crystal	space group	theory	result
PtLi2H2	Immm, #71	r2SCAN	mean Bader basin volume (Li) 3.3 Å³; mean Bader basin volume (Pt) 24.3 Å³; mean Bader basin volume (H) 9.1 Å³
UTl5Te5	P-1, #2	r2SCAN+rVV10	mean Bader basin volume (Tl) 35.1 Å³; mean Bader basin volume (U) 23.0 Å³; mean Bader basin volume (Te) 41.2 Å³
Ga3Cu5	Cmcm, #63	r2SCAN	mean Bader basin volume (Cu) 12.3 Å³; mean Bader basin volume (Ga) 13.3 Å³
YTaIr2Al	I-4m2	r2SCAN	mean Bader basin volume (Y) 15.3 Å³; mean Bader basin volume (Ta) 15.2 Å³; mean Bader basin volume (Ir) 29.2 Å³; mean Bader basin volume (Al) 6.4 Å³
Au7Ag2Pd2	Immm, #71	r2SCAN	mean Bader basin volume (Pd) 16.2 Å³; mean Bader basin volume (Ag) 15.0 Å³; mean Bader basin volume (Au) 19.1 Å³
Ca5Sn2Bi2	Cmce	r2SCAN+rVV10	mean Bader basin volume (Ca) 16.0 Å³; mean Bader basin volume (Sn) 46.9 Å³; mean Bader basin volume (Bi) 54.7 Å³
Mo5V2Ti2	P1, #1	r2SCAN	mean Bader basin volume (Ti) 10.4 Å³; mean Bader basin volume (V) 12.2 Å³; mean Bader basin volume (Mo) 18.3 Å³
C9H6Cl2N2S	P21/c	r2SCAN+rVV10	mean Bader basin volume (C) 10.2 Å³; mean Bader basin volume (H) 5.6 Å³; mean Bader basin volume (N) 13.7 Å³; mean Bader basin volume (S) 24.6 Å³; mean Bader basin volume (Cl) 30.2 Å³
Mg7Zr	P-6m2	r2SCAN	mean Bader basin volume (Mg) 14.3 Å³; mean Bader basin volume (Zr) 74.4 Å³
BiRa2F8	Imm2, #44	r2SCAN	mean Bader basin volume (Ra) 25.6 Å³; mean Bader basin volume (Bi) 14.8 Å³; mean Bader basin volume (F) 14.2 Å³
BeO	I4/m, #87	r2SCAN	mean Bader basin volume (Be) 1.4 Å³; mean Bader basin volume (O) 14.5 Å³
SnNbTiC	P-3m1, #164	r2SCAN	mean Bader basin volume (Ti) 10.0 Å³; mean Bader basin volume (Nb) 13.8 Å³; mean Bader basin volume (Sn) 25.0 Å³; mean Bader basin volume (C) 12.8 Å³
Ni4GdB	P6/mmm, #191	r2SCAN	mean Bader basin volume (Gd) 15.7 Å³; mean Bader basin volume (Ni) 12.5 Å³; mean Bader basin volume (B) 7.7 Å³
HfLa2N2Te2	I4/mmm, #139	r2SCAN	mean Bader basin volume (La) 20.7 Å³; mean Bader basin volume (Hf) 11.5 Å³; mean Bader basin volume (N) 14.4 Å³; mean Bader basin volume (Te) 39.3 Å³
CuLa2	Cmcm, #63	r2SCAN	mean Bader basin volume (La) 29.3 Å³; mean Bader basin volume (Cu) 26.8 Å³
AlBaAs2	Immm, #71	r2SCAN+rVV10	mean Bader basin volume (Ba) 26.3 Å³; mean Bader basin volume (Al) 8.4 Å³; mean Bader basin volume (As) 35.9 Å³
SnRhSc	P63/mmc, #194	r2SCAN	mean Bader basin volume (Sc) 11.2 Å³; mean Bader basin volume (Rh) 22.7 Å³; mean Bader basin volume (Sn) 21.5 Å³
AmFr2F7	C2/c, #15	r2SCAN	mean Bader basin volume (Fr) 37.5 Å³; mean Bader basin volume (Am) 13.1 Å³; mean Bader basin volume (F) 14.3 Å³
CuRh3Ca2	R-3m, #166	r2SCAN	mean Bader basin volume (Ca) 12.8 Å³; mean Bader basin volume (Rh) 21.0 Å³; mean Bader basin volume (Cu) 15.3 Å³
PbSrCs2Sb2	Ibam, #72	r2SCAN+rVV10	mean Bader basin volume (Cs) 45.0 Å³; mean Bader basin volume (Sr) 23.1 Å³; mean Bader basin volume (Pb) 34.5 Å³; mean Bader basin volume (Sb) 59.2 Å³
Na6At5Cl	C2/m, #12	r2SCAN+rVV10	mean Bader basin volume (Na) 10.4 Å³; mean Bader basin volume (At) 59.4 Å³; mean Bader basin volume (Cl) 41.2 Å³
NpCdKCl6	P-31c, #163	r2SCAN+U	mean Bader basin volume (K) 22.6 Å³; mean Bader basin volume (Cd) 15.9 Å³; mean Bader basin volume (Np) 21.6 Å³; mean Bader basin volume (Cl) 35.9 Å³
Zn2Ag2Mg	P4/mbm, #127	r2SCAN	mean Bader basin volume (Mg) 7.8 Å³; mean Bader basin volume (Ag) 21.8 Å³; mean Bader basin volume (Zn) 16.5 Å³
IrRuGe2	Pmc21, #26	r2SCAN	mean Bader basin volume (Ru) 15.8 Å³; mean Bader basin volume (Ir) 18.2 Å³; mean Bader basin volume (Ge) 12.8 Å³